First-principles data

MN15 gives TlAsP2O6 (P21, no. 4) a calculated smallest valence-to-conduction band gap at the same k-point of 6.454 eV. r²SCAN gives YGaSnSi (P4/mmm, no. 123) a density of states within about 0.2 eV of the Fermi energy of 0.366 states/eV per atom. MACE-MPA-0+D3(BJ) (machine-learned potential) gives LiCd2GaSe4 (I-42m, no. 121) (remark: without LO-TO splitting) a top zone-centre optical mode of 346 cm^-1. r²SCAN gives Ta2NbMo6 (C2/m, no. 12) a calculated bandgap of 0.00 eV. r²SCAN gives FeNi9Cu2 (P4/mmm, no. 123) (remark: doubtful: it includes the strain energy of another functional's geometry) an E_form of -0.01 eV per atom. PBEsol gives GdY2Zn6Al6 (Fmmm) a polycrystalline P-wave velocity of 5.429 km/s, a transverse sound velocity vt of the polycrystalline aggregate of 3.167 km/s and a Debye temperature derived from elastic moduli of 399.7 K. r²SCAN gives A15 Nb3Ir (biaxial ε∥ = -2.4%, (111) plane) a density of states within about 0.2 eV of the Fermi energy of 0.613 states/eV per atom, an E_strain of 22.68 meV per atom and a mean biaxial stress (tension positive) of -8.852 GPa. MACE-MPA-0 (machine-learned potential) predicts that In4BAs4Sb (R3m, no. 160) has a volume of 27.8 Å³/atom.